[detailed balance with unit sticking on r2SCAN+rVV10//rev-vdW-DF2] Co(acac)3 adsorbed on Co/Si-terminated CoSi2(110), acac: acetylacetonate (remark: the same calculation in rev-vdW-DF2 missed its lab check on binding energies): log10 k_des (s⁻¹) at 200 °C = -4.2, log10 k_des (s⁻¹) at 300 °C = 0.5, log10 k_des (s⁻¹) at 400 °C = 3.8